DFT results

Compound & Case & Functional & Remark & Result \\
\hline
am-InGaZnO4 & In atom (with a share of the trapped electrons; neighbours O at 2.10, 2.12, 2.18 and 2.34 Å; nearest metal In at 2.93 Å; 1.58 Å from the defect) at an O vacancy holding one H (charge -1; as H on metal; the missing O was bonded to 2 In, 1 Ga and 1 Zn; nearest metals In at 1.6 Å, In at 2.0 Å, Zn at 2.2 Å, Ga at 3.3 Å and Ga at 3.4 Å) & HSE06 ΔSCF on r2SCAN geometries & not checked against measurements; a learned potential made the glass; metals trap two of the electrons, and in HSE06 such forms are almost never as stable as charge +1; without the cell's charged background, about 0.2 eV higher per unit of positive charge & core-level In 3d binding-energy shift (relative to its element's mean in the defect-free film) -0.50 eV \\
gaseous NbMe3⁻ & quartet, anion of: trimethylniobium & ωB97X-D3(BJ) & - & zero-point energy 2.731 eV \\